When Au substituting for Sc (site 1 of 2) in Sc2S3 (space group Fddd) (1 in 16) is calculated with DFT-HSE06, the unit-cell parameter a is 7.445 Å, the unit-cell parameter b is 10.36 Å, the lattice constant c is 22.23 Å, the average of the 6 shortest interatomic distances from the doping site is 2.602 Å and the ΔV/V (per-atom volumes) is 0.500 %. We ran DFT-HSE06 on an arsenic atom occupying a phosphorus lattice site in trigonal PNO (space group No. 145) (substitution level 1/18) and found that its unit-cell parameter a is 4.751 Å, its lattice constant c is 5.249 Å, its average of the 4 shortest interatomic distances from the doping site is 1.708 Å and its ΔV/V (per-atom volumes) is 0.893 %.